Simulation summary

| Formula | Theory | Remark | Result |
|---|---|---|---|
| isolated Sn adatom at the B-type step (triangular microfacet) on Pd(111) | RPBE | the same calculation in r2SCAN+rVV10 missed its lab check on barriers; the slab's magnetism may be an artefact | upper-terrace diffusion barrier (hopping) 0.123 eV; diffusion barrier for hopping along the lower step edge 0.384 eV; interlayer hopping barrier Ea, upper step edge → lower terrace 0.599 eV; Ehrlich–Schwoebel barrier for hopping (step-descent saddle energy minus terrace saddle energy) 0.534 eV; activation energy for step descent via the exchange mechanism, starting at the upper edge 0.199 eV; ES barrier for descent by exchange, E_saddle(step) − E_saddle(terrace) 0.134 eV |
| a single Pt adatom at an A step (with a square microfacet) of Os(0001) | DFT-PBEsol | the same calculation in r2SCAN+rVV10 missed its lab check on barriers | upper-terrace diffusion barrier (hopping) 0.401 eV; diffusion barrier for hopping along the lower step edge 1.015 eV; interlayer hopping barrier Ea, upper step edge → lower terrace 0.468 eV; Ehrlich–Schwoebel barrier for hopping (step-descent saddle energy minus terrace saddle energy) -0.279 eV |